At the B2GP-PLYP-D3(BJ)//ωB97X-D3(BJ) level, gaseous Mo(CO)2(NO) (name: dicarbonyl(nitrosyl)molybdenum) (remark: not checked against measurements; spin-contaminated) shows an ionization energy (adiabatic) of 6.04 eV.